| compound | system | method | remark | thermodynamic threshold energy at 0 K [eV] |
|---|---|---|---|---|
| dissociative electron attachment to gas-phase CuI yielding I⁻ and Cu | - | CCSD(T)//ωB97X-D3(BJ) | not checked against measurements | -0.15 |
| gas-phase ion-pair formation e⁻ + Ru(EtCp)2 → Ru(EtCp)⁺ + EtCp⁻ + e⁻ | - | ωB97M-V//ωB97X-D3(BJ) | not checked against measurements | 9.77 |
| reaction WSCl(g) + e⁻ → WS⁺(g) + Cl⁻(g) + e⁻ | - | CCSD(T)//ωB97X-D3(BJ) | not checked against measurements | 8.60 |
| gas-phase ion-pair formation e⁻ + In(vinyl) → In⁺ + C2H3⁻ + e⁻ | - | CCSD(T)//ωB97X-D3(BJ) | not checked against measurements | 7.67 |
| the gas-phase dissociative ionization e⁻ + AlH2(OtBu) → AlH(OtBu) + H⁺ + 2 e⁻ | - | PBE0-D3(BJ)//ωB97X-D3(BJ) | not checked against measurements | 16.99 |
| gas-phase dissociative electron attachment e⁻ + InH3(OMe2) → InH3⁻ + Me2O | - | ωB97M-V//ωB97X-D3(BJ) | not checked against measurements | 0.06 |
| reaction ZrF$_2$Cl$_2$(g) + e⁻ → ZrFCl$_2$⁺(g) + F⁻(g) + e⁻ | - | PBE0-D3(BJ)//ωB97X-D3(BJ) | not checked against measurements | 11.08 |
| gas-phase ion-pair formation e⁻ + iPr-fmd → (CH3)2CHNCH⁻ + NiPr⁺ (rearranged) + e⁻ | parent molecule: the neutral radical of the N,N'-diisopropylformamidinato ligand | PBE0-D3(BJ)//ωB97X-D3(BJ) | not checked against measurements | 9.53 |
| gas-phase dissociative ionization e⁻ + Hf(vinyl)4 → Hf(vinyl)3 + C2H3⁺ + 2 e⁻ | - | B2GP-PLYP-D3(BJ)//ωB97X-D3(BJ) | not checked against measurements | 12.37 |
| reaction SnCl(NH$_2$)(g) + e⁻ → Sn(NH$_2$)⁻(g) + Cl(g) | - | B2GP-PLYP-D3(BJ)//ωB97X-D3(BJ) | not checked against measurements | 3.57 |
| ZrCl$_2$(O$_2$CH)⁺ formation from gas-phase ZrCl$_3$(O$_2$CH) (e⁻ + ZrCl$_3$(O$_2$CH) → ZrCl$_2$(O$_2$CH)⁺ + Cl + 2e⁻) | - | B2GP-PLYP-D3(BJ)//ωB97X-D3(BJ) | not checked against measurements | 11.77 |
| the gas-phase dissociative ionization e⁻ + MoH → Mo⁺ + H + 2 e⁻ | - | PBE0-D3(BJ)//ωB97X-D3(BJ) | not checked against measurements | 9.45 |